First-principles data

formula  symmetry  case  theory  remark  result
KAg2PSe4  I222  -  rSCAN  doubtful  mean electron mass 0.24 m_e
V6CrMn  Cmmm  at 5 GPa  SevenNet-l3i5 (machine-learned potential)  -  volume 12.5 Å³/atom
CdKRbO2  I4mm  biaxial ε∥ = +1.5%, (001) plane  revTPSS  -  hole mass (harmonic mean over directions) 2.287 m_e; energy relative to the unstrained cell 0.950 meV/atom; mean in-plane stress, positive in tension 0.536 GPa
TaAu2  Immm  -  RPA@r2SCAN  doubtful: it includes the strain energy of another functional's geometry  energy of formation -0.05 eV/atom
MnGeTe4  C2/m  -  MS0  doubtful: it includes the strain energy of another functional's geometry  energy of formation -0.14 eV/atom
ordered Hf1.5Ti1.5Ni2Zn  I4mm  I4mm ordering, 44% unlike pairs  PET-OMat-S (machine-learned potential)  -  energy relative to the I4/mmm order with 100% unlike pairs 2.704 meV/atom
Co2Ag2In3Sb3  P3m1  -2.4% [1-100] uniaxial strain  HSEsol+SOC  -  density of states within about 0.2 eV of the Fermi level 0.356 states/eV per atom; energy relative to the unstrained cell 2.324 meV/atom; uniaxial stress, positive in tension -1.551 GPa
Al3VZr2  R-3m  ferromagnetic  GGA-PBEsol  -  net moment 0.00 μB/atom